| Compound | Case | Method | Remark | Result |
|---|---|---|---|---|
| single Cs impurity atom in fluorosilicate glass (FSG) (SiOF) with 7% F | +1 charge state, average over supercells | r2SCAN | the glass is a bond-switching model | Bader charge of Cs at the start of migration 0.95 e; net spin moment at the initial site of the migration path 0 μ_B; NN distance of Cs (initial state, IS, of the migration path) 3.03 Å; E_strain(IS) of the amorphous host, migration 0.19 eV |
| single Cs atom on free-standing graphene with a six-atom vacancy (one ring removed) whose 6 edge atoms are substituted by N | as adsorbed | r²SCAN+rVV10 | - | Bader partial charge of cesium 0.88 e; Hirshfeld magnetic moment of Cs 0.00 μ_B; total magnetic moment 0 μ_B; shortest Cs-N distance 3.08 Å |
| single Cs atom on S-deficient freestanding monolayer 1H-WS₂, one S atom removed from the top surface | as-landed position, atom supplied from below | r²SCAN+rVV10 | - | Bader partial charge of cesium 0.91 e; Hirshfeld magnetic moment of Cs 0.00 μ_B; total magnetic moment 1 μ_B; shortest Cs-S distance 3.38 Å |
| single Cs adatom on a free-standing h-BN monolayer containing a single N vacancy | binding site reached from above the sheet | r²SCAN+rVV10 | - | Bader partial charge of cesium 0.84 e; Hirshfeld magnetic moment of Cs 0.00 μ_B; total magnetic moment 0 μ_B; shortest Cs-N distance 3.11 Å; shortest Cs-B distance 3.11 Å |
| an extra Cs atom in hydrogenated amorphous silicon carbonitride (SiCN:H) with 39% H | charge +1, mean over cells | r2SCAN | the glass is a bond-switching model | Q_Bader(Cs) at the saddle point of the migration path 0.87 e; total spin moment at the transition state (TS) of the hop 0 μ_B; dNN(Cs) at the migration transition state 2.53 Å; network deformation energy of the glass in the activated state of the diffusion hop 0.69 eV |
| one Cs atom on defect-free freestanding single-layer 1H-MoTe₂ | as adsorbed | r²SCAN+rVV10 | - | Bader partial charge of cesium 0.88 e; shortest Cs-Te distance 3.74 Å |
| Cs single atom on defective free-standing 1H-MoS₂ monolayer with a four-atom vacancy (1 Mo + 3 neighbouring S) cut from the upper side | binding site reached from above the sheet | r²SCAN+rVV10 | - | Bader partial charge of cesium 0.88 e; Hirshfeld magnetic moment of Cs 0.01 μ_B; total magnetic moment 1 μ_B; shortest Cs-S distance 3.55 Å; shortest Cs-Mo distance 4.01 Å |
| one Cs atom on free-standing monolayer 1H-WSe2 with one Se vacancy in the upper face | where it lands from above | r²SCAN+rVV10 | - | Bader partial charge of cesium 0.85 e; Hirshfeld magnetic moment of Cs 0.01 μ_B; total magnetic moment 1 μ_B; shortest Cs-Se distance 3.71 Å; shortest Cs-W distance 4.08 Å |